## a-La–Ti–Nb–O (22.5 at.% La, 9.5 at.% Ti, 4.4 at.% Nb and 63.6 at.% O)
DFT (r2SCAN) results
remark: a learned potential made the glass
total dielectric constant (electronic + ionic): 23.2

## a-GeSiSbSe (atomic ratio Ge:Si:Sb:Se = 25:5:11:59)
r2SCAN with HSE06's shift results
remark: a learned potential made the glass; this method failed a lab check: Tauc gap, between like materials
computed optical gap E_opt from Tauc extrapolation: 1.43 eV

## amorphous Si53Al19Y18Zr10 oxide
r2SCAN with HSE06's shift results
remark: a learned potential made the glass
computed optical gap E_opt from Tauc extrapolation: 5.85 eV
index of refraction at 633 nm: 1.682

## a-GeSbTeS (atomic ratio Ge:Sb:Te:S = 16:9:25:50)
r2SCAN+rVV10 results
remark: a learned potential made the glass
material density: 3.867 g/cm³
E-modulus: 16.5 GPa
⟨CN⟩: 2.47
average nearest-neighbor bond length: 2.411 Å
formation energy per atom: -0.148 eV/atom

## amorphous Ge35Sb15S50
r2SCAN+rVV10 results
remark: a learned potential made the glass
material density: 3.842 g/cm³
E-modulus: 27.9 GPa
⟨CN⟩: 2.85
average nearest-neighbor bond length: 2.400 Å
formation energy per atom: -0.166 eV/atom

## CoNiNbB metallic glass (atomic ratio Co:Ni:Nb:B = 63:11:5:21)
DFT (r2SCAN) results
remark: a learned potential made the glass
material density: 8.379 g/cm³
⟨CN⟩: 12.2
average nearest-neighbor bond length: 2.424 Å
formation energy per atom: -0.0121 eV/atom

## a-BCN (atomic ratio B:C:N = 8:87:5, ρ = 2.814 g/cm³)
r2SCAN+rVV10 results
remark: a learned potential made the glass
E-modulus: 493 GPa
⟨CN⟩: 3.44
average nearest-neighbor bond length: 1.503 Å
formation energy per atom: 0.516 eV/atom
pressure P: 6.3 GPa

## a-GaGeS (atomic ratio Ga:Ge:S = 15:21:64)
a learned potential results
mass density ρm: 2.938 g/cm³
total atomic number density: 38.27 atoms/nm³
⟨r⟩: 2.814

## a-Si–Al–Ca–O (17.6 at.% Si, 11.5 at.% Al, 9.2 at.% Ca and 61.7 at.% O)
r2SCAN+rVV10 results
remark: a learned potential made the glass
material density: 2.676 g/cm³
E-modulus: 74.9 GPa
average number of nearest neighbors per cation: 4.63
average nearest-neighbor bond length: 1.935 Å
formation energy per atom: -3.16 eV/atom

## amorphous Si52K30P18 oxide
r2SCAN+rVV10 results
remark: a learned potential made the glass
material density: 2.309 g/cm³
E-modulus: 32.7 GPa
average number of nearest neighbors per cation: 4.88
average nearest-neighbor bond length: 2.131 Å
formation energy per atom: -2.72 eV/atom

## a-Si–B–Li–O (18.5 at.% Si, 16.7 at.% B, 1.9 at.% Li and 63 at.% O)
r2SCAN with HSE06's shift results
remark: a learned potential made the glass
computed optical gap E_opt from Tauc extrapolation: 8.07 eV
index of refraction at 633 nm: 1.469

## a-Si–La–Zr–O (17.4 at.% Si, 8.7 at.% La, 8.7 at.% Zr and 65.2 at.% O)
r2SCAN+rVV10 results
remark: a learned potential made the glass
material density: 4.267 g/cm³
E-modulus: 89.3 GPa
average number of nearest neighbors per cation: 5.36
average nearest-neighbor bond length: 2.075 Å
formation energy per atom: -3.36 eV/atom

## a-Zn–In–O (24.7 at.% Zn, 20.2 at.% In and 55.1 at.% O)
DFT (r2SCAN) results
remark: a learned potential made the glass
total dielectric constant (electronic + ionic): 14.2

## CoBC metallic glass (atomic ratio Co:B:C = 76:17:7)
DFT (r2SCAN) results
remark: a learned potential made the glass
material density: 8.270 g/cm³
⟨CN⟩: 11.8
average nearest-neighbor bond length: 2.378 Å
formation energy per atom: 0.113 eV/atom

## a-Ti–Bi–O (29.6 at.% Ti, 4.4 at.% Bi and 65.9 at.% O)
r2SCAN+rVV10 results
remark: a learned potential made the glass
material density: 4.798 g/cm³
E-modulus: 116 GPa
average number of nearest neighbors per cation: 5.89
average nearest-neighbor bond length: 2.016 Å
formation energy per atom: -3.09 eV/atom

## a-La–Ti–O (34.4 at.% La, 4.7 at.% Ti and 60.9 at.% O)
DFT (r2SCAN) results
remark: a learned potential made the glass
total dielectric constant (electronic + ionic): 26.7

## amorphous Ti81W19 oxide
DFT (r2SCAN) results
remark: a learned potential made the glass
total dielectric constant (electronic + ionic): 24.1

## amorphous Si50Ca42Al8 oxynitride with 40% N
r2SCAN+rVV10 results
remark: a learned potential made the glass
material density: 2.920 g/cm³
E-modulus: 105 GPa
average number of nearest neighbors per cation: 4.86
average nearest-neighbor bond length: 2.081 Å
formation energy per atom: -2.41 eV/atom

## a-La–Al–Si–O (17.5 at.% La, 15.7 at.% Al, 5.6 at.% Si and 61.1 at.% O)
DFT (r2SCAN) results
remark: a learned potential made the glass
formation energy per atom: -3.382 eV/atom

## a-Ti–Ge–La–O (23.8 at.% Ti, 6.5 at.% Ge, 3.7 at.% La and 66 at.% O)
DFT (r2SCAN) results
remark: a learned potential made the glass
total dielectric constant (electronic + ionic): 22.6

## amorphous Ge19Ag15S66
r2SCAN with HSE06's shift results
remark: a learned potential made the glass
index of refraction at 1550 nm: 2.365

## a-AsTeSe (atomic ratio As:Te:Se = 33:30:37)
r2SCAN with HSE06's shift results
remark: a learned potential made the glass
index of refraction at 1550 nm: 3.500

## amorphous H45Si23C20N12 at 2.368 g/cm³
r2SCAN+rVV10 results
remark: a learned potential made the glass
E-modulus: 153 GPa
average nearest-neighbor bond length: 1.806 Å
formation energy per atom: -0.198 eV/atom
pressure P: 11 GPa

## amorphous H50C35Si8O7 at 1.895 g/cm³
r2SCAN with HSE06's shift results
remark: a learned potential made the glass; this method failed a lab check: refractive index
index of refraction at 633 nm: 1.821

## amorphous Zr50Bi25Pb15Ti10 oxide
r2SCAN with HSE06's shift results
remark: a learned potential made the glass
computed optical gap E_opt from Tauc extrapolation: 3.47 eV
index of refraction at 633 nm: 2.315

## a-Zr–Hf–La–Ti–O (9.7 at.% Zr, 9.4 at.% Hf, 8 at.% La, 7.6 at.% Ti and 65.3 at.% O)
r2SCAN with HSE06's shift results
remark: a learned potential made the glass
computed optical gap E_opt from Tauc extrapolation: 4.49 eV
index of refraction at 633 nm: 2.161

## amorphous Zn55Ge28W17 oxide
DFT (r2SCAN) results
remark: a learned potential made the glass
total dielectric constant (electronic + ionic): 10.8

## amorphous Ge20Se40Te40
r2SCAN+rVV10 results
remark: a learned potential made the glass
material density: 4.859 g/cm³
E-modulus: 17.0 GPa
⟨CN⟩: 2.42
average nearest-neighbor bond length: 2.524 Å
formation energy per atom: -0.0639 eV/atom

## a-Si–Ca–O–N (21.8 at.% Si, 21 at.% Ca, 42.3 at.% O and 14.9 at.% N)
DFT (r2SCAN) results
remark: a learned potential made the glass
total dielectric constant (electronic + ionic): 10.4

## amorphous Si79Al13Sr8 oxynitride with 60% N
r2SCAN with HSE06's shift results
remark: a learned potential made the glass
computed optical gap E_opt from Tauc extrapolation: 4.99 eV
index of refraction at 633 nm: 1.839

## glassy Te-Sb-Si (21 at.% Sb and 15 at.% Si, balance Te)
r2SCAN with HSE06's shift results
remark: a learned potential made the glass
index of refraction at 1550 nm: 3.853

## amorphous Si12Te50S38
r2SCAN with HSE06's shift results
remark: a learned potential made the glass
index of refraction at 1550 nm: 3.665